formula; symmetry; case; theory; remark; result; experiment
Ti6NbAl5; P2/m, monoclinic; +4.5% [100]/[010] shear strain; LAK; -; D(E) averaged from about 0.4 eV below to about 0.4 eV above EF 0.748 states/eV per atom; -
ordered Hf0.8Ti0.2S0.2Se1.8; P3m1, trigonal; -; rVV10; -; "lattice parameter a 3.746 Å; c-axis lattice parameter 30.64 Å; volumetric mass density 6.709 g/cm^3; average nearest-neighbor distance 2.665 Å"; -
NaCuCdS2; P3m1, trigonal; -; r2SCAN; doubtful; orientationally averaged effective hole mass (harmonic average) 0.334 m_e; -
Ga2Te3; P61; -; PET-OMat-S (machine-learned potential); -; formation energy per atom -0.32 eV/atom; Ga2Te3 (α, F-43m): formation enthalpy -239 kJ/mol
AuCuBi2O2S2; P-4m2, tetragonal; fixed AgCuBi2O2S2 cell; GW (G₀W₀@r²SCAN); -; computed band gap Eg 0.70 eV; -
NiAuPd3Ag; P-6m2, hexagonal; -; AM05; doubtful: it includes the strain energy of another functional's geometry; formation energy per atom 0.18 eV/atom; -
Nb2AlC MAX phase; P63/mmc; +3.6% shear strain between [1-100] and [11-20]; WC; -; D(E) averaged from about 0.2 eV below to about 0.2 eV above EF 0.400 states/eV per atom; -
Ir2Ni; Fmmm, orthorhombic; -; PBEsol; -; atomic volume 12.9 Å^3/atom; -